Computed values

At the OFR2 level, the point defect I_Se in cubic copper selenophosphate in P-43m, No. 215 (1 in 16) shows an average DOS within approximately ±0.4 eV of the Fermi level of 0.406 states/eV per atom.
At the HISS level, the point defect Al_Ti^× in monoclinic TiAl7 in P2/m, No. 10 (32-atom cell) shows an average DOS within approximately ±0.4 eV of the Fermi level of 0.355 states/eV per atom.
At the vdW-DF-cx level, orthorhombic Ti5MnIr6 in Immm, No. 71 shows an average DOS within approximately ±0.4 eV of the Fermi level of 0.696 states/eV per atom, a spin polarisation of the electronic states near the Fermi level of -13.53 % and a maximum spin magnetic moment on a single atom of 2.894 μB.
At the DFT (LDA) level, tetragonal Au5Ag in P4/mmm, No. 123 shows an average DOS within approximately ±0.4 eV of the Fermi level of 0.302 states/eV per atom.
At the DFT (PBEsol) level, Ge substituting for In in Ti2Ir2Co2ZnIn in P-4m2 (1 in 4) shows an average DOS within approximately ±0.4 eV of the Fermi level of 0.490 states/eV per atom, a spin polarisation of the electronic states near the Fermi level of 39.10 %, a net spin magnetic moment per cell of 5.189 μB and a maximum spin magnetic moment on a single atom of 0.716 μB.
According to DFT (PBEsol), Ga substituting for Sn in a sheet of ZrSnSe4 (16.7% Ga) has an average DOS within approximately ±0.4 eV of the Fermi level of 0.299 states/eV per atom.
At the hybrid DFT (HSE06) level, trigonal NiCuSn2 in P-3m1, No. 164 shows an average DOS within approximately ±0.4 eV of the Fermi level of 0.313 states/eV per atom.
According to DFT (r2SCAN), Sn substituting for Sb (next to 6 Zr) in HfZrBiSb in P-3m1 (1 in 8) has an average DOS within approximately ±0.4 eV of the Fermi level of 0.404 states/eV per atom.
At the hybrid DFT (HSE06) level, hexagonal Zr12Al5InN6 in P-62m, No. 189 shows an average DOS within approximately ±0.4 eV of the Fermi level of 0.288 states/eV per atom.
At the DFT (PBEsol) level, tetragonal Fe6SnSi in P4/mmm, No. 123 shows an average DOS within approximately ±0.4 eV of the Fermi level of 0.887 states/eV per atom, a spin polarisation of the electronic states near the Fermi level of -15.17 % and a maximum spin magnetic moment on a single atom of 2.656 μB.
According to hybrid DFT (HSE06), Hf2Ti3Ge4 in P21/c has an average DOS within approximately ±0.4 eV of the Fermi level of 0.463 states/eV per atom.
At the DFT (r2SCAN) level, Sr4SnP in P4/mmm shows an average DOS within approximately ±0.4 eV of the Fermi level of 0.376 states/eV per atom.